Simulation summary

reduced-density amorphous InGaZnO$_4$ (ρ = 4.75 g cm⁻³), In atom (neighbours O at 2.05, 2.12, 2.13 and 2.42 Å; nearest metal Zn at 2.83 Å; 2.08 Å from the defect) with the most spin in its sphere at an O vacancy (charge +1; the missing O was bonded to 1 In, 1 Ga and 1 Zn; nearest metals Zn at 1.9 Å, In at 2.1 Å, Ga at 2.1 Å, Ga at 3.1 Å and Zn at 3.7 Å) by r2SCAN (remark: not checked against measurements; a learned potential made the glass; this method's Ga and In couplings were 30 to 70% too small in two measured radicals; the isotropic part lacks core polarization; this form is never the stable one in HSE06) => isotropic hyperfine parameter a for In-115 4721 MHz, smallest-magnitude principal value of the ¹¹⁵In hyperfine tensor 4626 MHz, principal ¹¹⁵In hyperfine coupling constant of intermediate magnitude 4630 MHz, ¹¹⁵In HFCC (largest-magnitude principal component) 4908 MHz
amorphous oxide of In and Ga in the atomic ratio 1:2, In atom (neighbours O at 2.15, 2.15, 2.16, 2.20, 2.21 and 2.63 Å; nearest metal Ga at 3.13 Å; 4.08 Å from the defect) at an O vacancy holding one H (charge 0; as H on metal; the missing O was bonded to 2 In and 1 Ga; nearest metals Ga at 1.6 Å, In at 2.2 Å, In at 2.7 Å, Ga at 3.1 Å and Ga at 3.4 Å) by r2SCAN (remark: not checked against measurements; a learned potential made the glass; this method's Ga and In couplings were 30 to 70% too small in two measured radicals; the isotropic part lacks core polarization; this form is never the stable one in HSE06) => isotropic hyperfine parameter a for In-115 137 MHz, smallest-magnitude principal value of the ¹¹⁵In hyperfine tensor 134 MHz, principal ¹¹⁵In hyperfine coupling constant of intermediate magnitude 135 MHz, ¹¹⁵In HFCC (largest-magnitude principal component) 143 MHz
amorphous oxide of In and Zn in the atomic ratio 5:1, In atom (neighbours O at 2.11, 2.19, 2.19, 2.25, 2.30 and 2.44 Å; nearest metal In at 3.38 Å; 4.67 Å from the defect) at an O vacancy (charge +1; the missing O was bonded to 3 In; nearest metals In at 2.0 Å, In at 2.0 Å, In at 2.3 Å, Zn at 3.4 Å and Zn at 3.5 Å) by HSE06 on r²SCAN geometries (remark: not checked against measurements; a learned potential made the glass; it may ionize in a larger cell; this method's Ga and In couplings were 30 to 70% too small in two measured radicals; the isotropic part lacks core polarization; this form is never the stable one in HSE06) => isotropic hyperfine parameter a for In-115 107 MHz, smallest-magnitude principal value of the ¹¹⁵In hyperfine tensor 106 MHz, principal ¹¹⁵In hyperfine coupling constant of intermediate magnitude 106 MHz, ¹¹⁵In HFCC (largest-magnitude principal component) 110 MHz